First-principles data

DFT (r2SCAN) run on LuTa3O9 in No. 62 finished: avg. Bader vol. (Lu) = 11.8 Å^3, avg. Bader vol. (Ta) = 8.9 Å^3, avg. Bader vol. (O) = 12.3 Å^3
r²SCAN+rVV10 run on Rb2GdYTe4 in No. 164 finished: avg. Bader vol. (Rb) = 29.5 Å^3, avg. Bader vol. (Gd) = 19.0 Å^3, avg. Bader vol. (Y) = 16.7 Å^3, avg. Bader vol. (Te) = 49.9 Å^3
DFT (r2SCAN) run on RhCu2Zn6 in No. 12 finished: avg. Bader vol. (Rh) = 17.1 Å^3, avg. Bader vol. (Cu) = 12.6 Å^3, avg. Bader vol. (Zn) = 12.7 Å^3
DFT (r2SCAN) run on CaAgAu2Ga2 in No. 164 finished: avg. Bader vol. (Ca) = 14.0 Å^3, avg. Bader vol. (Ag) = 17.5 Å^3, avg. Bader vol. (Au) = 26.2 Å^3, avg. Bader vol. (Ga) = 16.9 Å^3